Calculated properties

When the reaction O-Cu(hfac)* + N2H4 → O-Cu(NHNH2)* + Hhfac (co-reactant's ligand exchange; following O-H* + Cu(hfac)2 → O-Cu(hfac)* + Hhfac; the grafted Cu is bonded to one O of the surface) on hydroxylated α-cristobalite SiO$_{2}$(101) with 4.9 single silanols per nm² (slab model with a 1.63 nm² lateral cell) is calculated with r2SCAN+rVV10 (remark: not checked against measurements), the precursor-state adsorption energy before reaction (negative = bound) is -1.65 eV, the reaction energy with both reactants and products at infinite separation is 0.36 eV, the energy of reaction from isolated reactants to isolated products, at the best site identified is 0.27 eV, the ΔE$_{rxn}$ from the separated reactants to the adsorbed products, prior to desorption is -0.08 eV and the desorption energy of the gas-phase product is 0.44 eV.